DFT results

PPoY₂ (space group R-3m); r²SCAN+rVV10; formation energy -1.64 eV atom⁻¹
C₂Cl₂Nb₄S (space group R3m); r²SCAN+rVV10; formation energy -1.13 eV atom⁻¹
GaLaSe₂ (space group R-3m); r²SCAN+rVV10; formation energy -1.43 eV atom⁻¹
BrInTe (space group P3m1); r²SCAN+rVV10; formation energy -0.65 eV atom⁻¹